Calculated properties

Calculations on fluorine substituting for oxygen in tetragonal cupric oxide in P4₂/mmc (1-in-16 replacement) with rev-vdW-DF2 (remark: doubtful: it includes the strain energy of another functional's geometry) yield a substitution energy E_sub of -0.38 eV. Calculations on phosphorus substituting for silicon in trigonal SiGe in P3m1 (1-in-18 replacement) with PET-OMat-S (machine-learned potential) yield a substitution energy E_sub of 0.10 eV. With PBE, we obtain for oxygen substituting for nitrogen (site 2 of 3) in monoclinic B₄N₃P in Cm (1-in-15 replacement) (remark: doubtful: it includes the strain energy of another functional's geometry) a substitution energy E_sub of 0.55 eV. With PBEsol, we obtain for S substituting for As in Rb3As in P63/mmc (1 in 6) (remark: doubtful: it includes the strain energy of another functional's geometry) a substitution energy E_sub of -1.43 eV. Calculations on aluminum substituting for tin (site 1 of 2) in orthorhombic SnGe₃ in Pmn2₁ (1-in-8 replacement) with LDA yield a substitution energy E_sub of -0.02 eV. Calculations on silicon substituting for arsenic in orthorhombic In₂PAs in Pmn2₁ (1-in-8 replacement) with LDA (remark: doubtful: it includes the strain energy of another functional's geometry) yield a substitution energy E_sub of 1.42 eV. Calculations on zinc substituting for palladium (9-fold site) in trigonal YPdAl in P31m (1-in-9 replacement) with PBEsol yield a substitution energy E_sub of 1.11 eV. Calculations on As substituting for Si (next to 3 Co and 6 Ti) in TiCoSi in P31m (1 in 9) with LDA (remark: doubtful: it includes the strain energy of another functional's geometry) yield a substitution energy E_sub of 0.02 eV. With PBE, we obtain for Ga substituting for Zn in HgZnSeTe in R3m (1 in 7) a substitution energy E_sub of 0.65 eV. With LAK, we obtain for oxygen substituting for nitrogen (site 2 of 2) in beta-silicon nitride in P6₃/m (1-in-24 replacement) (remark: doubtful: it includes the strain energy of another functional's geometry) a substitution energy E_sub of 1.87 eV. Calculations on S substituting for N (next to 4 Ga) in Ga3AlN2P2 in Cm (1 in 8) with r2SCAN yield a substitution energy E_sub of 0.01 eV. With r2SCAN, we obtain for arsenic substituting for germanium (site 2 of 5) in trigonal Ge₅Si₃ in P3m1 (1-in-20 replacement) a substitution energy E_sub of 0.55 eV. Calculations on gold substituting for palladium in monoclinic PdZnP₄ in Pc (1-in-4 replacement) with PET-OMAD-S (machine-learned potential) yield a substitution energy E_sub of 1.12 eV. With r2SCAN, we obtain for yttrium substituting for strontium in tetragonal Sr₂ZnN₂ in I4/mmm (1-in-10 replacement) a substitution energy E_sub of -1.10 eV. With revTPSS, we obtain for aluminum substituting for silicon in stannite Cu₂HgSiTe₄ in I4̄2m (1-in-4 replacement) (remark: doubtful: it includes the strain energy of another functional's geometry) a substitution energy E_sub of -0.83 eV. Calculations on tantalum substituting for vanadium in rhombohedral ZrVC₂ in R3̄m (1-in-7 replacement) with r2SCAN yield a substitution energy E_sub of -0.73 eV.